According to PET-OMat-S (machine-learned potential), Re3Co (P63/mmc) has a heat of formation of -0.07 eV/atom.
According to DFT (PBE), NiCuAl(112̄0) (P3m1) (5.4 Å film) has a DOS near EF (about ±0.2 eV) of 0.616 states/eV per atom.
According to r2SCAN meta-GGA, substitutional gallium on the tin site (GaSn) in ordered Sn₀.₂₅Ge₀.₇₅ (Fmm2) (1 in 8) has a DOS near EF (about ±0.4 eV) of 0.112 states/eV per atom.
According to DFT (PBE), Br substituting for S in a sheet of WS2 (1 in 24) (remark: doubtful) has an E_vac − EF of 3.89 eV.
According to DFT (PBEsol), substitutional tellurium on the phosphorus site (TeP) in Sc₂PBr₃ (P4/mmm) (1 in 4) (remark: doubtful: it includes the strain energy of another functional's geometry) has a substitution energy E_sub of -1.05 eV.
At the DFT-LDA level, Sn₂TeS₂Se (Cm) (remark: doubtful) shows a DOS near EF (about ±0.2 eV) of 0.150 states/eV per atom.
At the PBE+D3 level, a two-dimensional (2D) nanosheet of ordered In₀.₅Ga₀.₅Se (P3m1) (1 layer) shows a cleaving energy of 0.30 J/m^2.
At the DFT (PBEsol) level, substitutional zirconium on the niobium site (ZrNb) in HfNbC₂ (R3̄m) (1 in 7) shows a DOS near EF (about ±0.4 eV) of 0.285 states/eV per atom.